Computed values

We ran PBEsol+DMFT on orthorhombic Mn3CuAl4 (Pmmm, No. 47) ((001) plane strained biaxially by +1.2%) and found that its max. long-lived d moment (PM state) is 2.064 μ_B and its maximum short-time (τ = 0) d-shell moment is 2.618 μ_B.

We ran PET-OMat-S (machine-learned potential) on rhombohedral Nb2Ta5 (R-3m, No. 166) (remark: without LO-TO splitting) and found that its highest phonon wavenumber at q = 0 (without LO–TO splitting) is 176 cm⁻¹.

When CoNiV2As4 (P-3m1) is calculated with SevenNet-l3i5 (machine-learned potential), the elastic stiffness constant C44 is 83.26 GPa, the isotropic Poisson ratio (VRH) is 0.359, the isotropic aggregate V_P is 5.555 km/s, the shear sound speed (polycrystalline) is 2.605 km/s and the Debye temperature from elastic constants is 353.7 K.

We ran GGA-PBEsol on Fe2Pd3Ni3 (Pmmm) and found that its mean atomic volume is 12 Å^3/atom.

When monoclinic FeCo6Ga3 (P2_1/m, No. 11) (uniaxially strained by +3% along [100]) is calculated with HSE, the density of states N(E) averaged over approximately E_F ± 0.4 eV is 0.278 states/eV per atom, the degree of spin polarisation around E_F is -15.29 % and the largest local spin magnetic moment μ_spin is 3.267 μ_B.

We ran SevenNet-l3i5 (machine-learned potential) on rhombohedral CoNi3GeSi3 (R3, No. 146) and found that its arithmetic mean of the Voigt and Reuss shear moduli is 41.18 GPa, its Hill Young's modulus E_H is 114.1 GPa, its elastic stiffness constant C11 is 227.6 GPa, its elastic stiffness constant C12 is 135.6 GPa, its elastic stiffness constant C13 is 136.6 GPa and its elastic stiffness constant C33 is 222.0 GPa.

When orthorhombic C2F3N (Cmc2_1, No. 36) (pressurized to 3 GPa) is calculated with evGW0@r2SCAN, the computed direct band gap is 12.43 eV.

We ran HSE06+D3 on LiAg2PCl6 (R3) (-3% biaxial strain in the (0001) plane) and found that its lattice parameter a is 6.917 Å, its c lattice constant is 23.45 Å, its mass density is 2.390 g/cm^3, its mean distance to the closest neighbouring atom is 2.183 Å, its shortest Cl nearest-neighbour distance is 2.020 Å and its maximum first-shell Cl–neighbour separation r_max is 2.562 Å.

When RaSrSTe (R3m) (on the lattice of BaSrSTe) is calculated with HSE, the computed VBM–CBM gap is 2.4 eV.

When triclinic Al4B2N2As3P (P1, No. 1) is calculated with evGW0@r2SCAN, the strong optical absorption onset E_onset at 10 μm⁻¹ is 3.255 eV, the reflectance at 589 nm is 25.85 %, the n at 589 nm is 3.068, the extinction coefficient k at 589 nm is 0.046, the n at 193 nm is 2.668 and the extinction coefficient k at 193 nm is 2.636.

When BaPb2Te2Se (Immm) (on the lattice of SrPb2Te2Se) is calculated with PET-OMat-S (machine-learned potential), the arithmetic mean of the Voigt and Reuss shear moduli is 19.29 GPa, the Hill Young's modulus E_H is 50.75 GPa, the isotropic Poisson ratio (VRH) is 0.316, the isotropic aggregate V_P is 3.168 km/s, the shear sound speed (polycrystalline) is 1.644 km/s and the Debye temperature from elastic constants is 168.5 K.

When cubic CoO (cobaltous oxide) (F-43m, No. 216) (parallel spin alignment) is calculated with GGA-PBEsol (remark: doubtful), the magnetic moment is 0.9 Bohr magnetons per atom.

We ran HSE on Cd3Hg2Te5 (Imm2) and found that its computed direct band gap is 0.791 eV.

We ran HSE06+D3 on orthorhombic SeO2Cl2 (Fdd2, No. 43) (pressurized to 8 GPa) and found that its electron effective mass m* is 0.59 mₑ.

We ran PBEsol+DMFT on triclinic Ca2CrP3 (P-1, No. 2) and found that its max. long-lived d moment (PM state) is 0.636 μ_B, its maximum short-time (τ = 0) d-shell moment is 2.076 μ_B and its m*/m_band is 1.484.

When orthorhombic PtCu3 (Pmm2, No. 25) is calculated with GGA-PBEsol (remark: doubtful: two programs disagree under PBEsol), the n at 193 nm is 1.371.

When trigonal SnSiO4 (P312, No. 149) ((0001) plane strained biaxially by -3%) is calculated with r²SCAN, the lattice parameter a is 5.140 Å, the c lattice constant is 19.43 Å, the mass density is 3.150 g/cm^3, the mean distance to the closest neighbouring atom is 1.754 Å, the shortest Si nearest-neighbour distance is 1.602 Å and the maximum first-shell Si–neighbour separation r_max is 1.613 Å.

We ran GGA-PBEsol on monoclinic CoInRu4 (Pm, No. 6) (using the CoInNi4 cell parameters) and found that its computed VBM–CBM gap is 0.0 eV.

When triclinic C4H10O (P1, No. 1) (pressurized to 6 GPa) is calculated with rVV10 (remark: without LO-TO splitting), the highest phonon wavenumber at q = 0 (without LO–TO splitting) is 3133 cm⁻¹.

When MnAuAg (I4mm) is calculated with rMS-RPBEl, the computed VBM–CBM gap is 0.0 eV.

We ran r²SCAN on tetragonal Cu4TeSe5 (I4/m, No. 87) and found that its mean atomic volume is 19 Å^3/atom.

When orthorhombic CoPtGeSi (Pmc2_1, No. 26) ([001]–[100] shear strain: +3.6%) is calculated with PET-OMat-S (machine-learned potential), the elastic strain energy is 5.393 meV/atom and the tangential stress is 3.387 GPa.

When orthorhombic Re2Ag (Fmmm, No. 69) is calculated with GGA-PBEsol, the lowest optical phonon frequency at Γ (imaginary shown as negative) is -63.01 cm⁻¹.

When rhombohedral In2PbZrO6 (R3, No. 146) is calculated with SevenNet-l3i5+D3(BJ) (machine-learned potential) (remark: without LO-TO splitting), the highest phonon wavenumber at q = 0 (without LO–TO splitting) is 589 cm⁻¹.

We ran GLLB-SC on trigonal Hg3Cd5S7Se (P3m1, No. 156) and found that its electron effective mass m* is 0.10 mₑ.

When rhombohedral MgCd3S4 (R3m, No. 160) is calculated with PET-MAD-S 1.6 (machine-learned potential), the mean atomic volume is 25 Å^3/atom.

When Hf3B4 (Immm) (at 15 GPa) is calculated with PET-OMat-S (machine-learned potential), the mean atomic volume is 11 Å^3/atom.

When Mg2Cu5O7 (Imm2) is calculated with GGA-PBEsol, the mean atomic volume is 11 Å^3/atom.

When cubic V12Cr2SiGe (Fm-3, No. 202) is calculated with PET-OMat-S (machine-learned potential), the isotropic aggregate V_P is 6.787 km/s, the shear sound speed (polycrystalline) is 3.464 km/s and the Debye temperature from elastic constants is 489.9 K.

We ran r²SCAN on cubic CaTiIrGa (F-43m, No. 216) and found that its ΔH_f is -0.5 eV per atom.

When orthorhombic Nb2WCo5 (Imm2, No. 44) is calculated with MACE-MPA-0 (machine-learned potential), the ΔH_f is 0.0 eV per atom.

We ran GGA-PBEsol on orthorhombic Y4Co3Zn (Pmm2, No. 25) and found that its maximum first-shell Y–neighbour separation r_max is 3.155 Å.